First-principles data

## Co/Si-terminated CoSi2(110) with adsorbed CH2CHNCCH2
optB88-vdW//rev-vdW-DF2 results
remark: the same calculation in rev-vdW-DF2 missed its lab check; the surface itself rearranges
adsorbate binding energy (negative = attractive): -2.98 eV
E_form (ref. CH4(g), NH3(g), H2(g)): 3.96 eV

## SiH3Cl on Mo3Si(110) with Si termination and an I precoverage of 5.9 per nm², A = 1.35 nm²
r²SCAN+rVV10//rev-vdW-DF2 results
remark: the same calculation in rev-vdW-DF2 missed its lab check on clean surfaces
adsorbate binding energy (negative = attractive): -0.24 eV